Computed values

| Formula | Symmetry | Functional | Field gradient Vzz (Y) [×10²¹ V/m²] | Field gradient's asymmetry (Y) | Field gradient Vzz (Zn) [×10²¹ V/m²] | Field gradient's asymmetry (Zn) | Quadrupole coupling size (Zn) [MHz] | Highest NQR line (Zn) [MHz] |
|---|---|---|---|---|---|---|---|---|
| hexagonal AlYZn | P63/mmc, hexagonal | r²SCAN | -3.66 | 0.00 | 6.10 | 0.00 | 18.0 | 5.40 |